At the the study of adsorption in HSE06 (starting from r2SCAN+rVV10's structures) level, a (010)-oriented surface of IIn [Cmcm] shows a ΔE$_{ads}$(CO) at the HSE06 level of 0.003 eV. According to HSE06, as a correction to r2SCAN, a (10$\bar{1}$4)-oriented surface of Na$_2$O$_9$Sn$_4$ [P$\bar{3}$c1] (remark: about 1.9 eV less on a face of like energy) has an electron affinity (EA) from the HSE06 hybrid functional of 4.84 eV and a HSE06 ionization potential of the most stable surface of 8.31 eV.